Computed values

With PBEsol, we obtain for a single Pt adatom at a B step (with a triangular microfacet) of Pd(111) (remark: the adatom is metastable, as it's lower once it enters or rearranges the surface; the program warned about an electronic state) an energy at the step's foot relative to the terrace of -1.060 eV.

Calculations on a single Sn adatom at an A step (with a square microfacet) of Os(0001) with r²SCAN+rVV10 yield an energy at the step's foot relative to the terrace of -1.292 eV.

With r²SCAN+rVV10, we obtain for a single Au adatom at an A step (with a square microfacet) of Re(0001) an energy at the step's foot relative to the terrace of -0.715 eV.

With RPBE, we obtain for a single Sn adatom at an A step (with a square microfacet) of Cu(111) an energy at the step's foot relative to the terrace of -0.723 eV.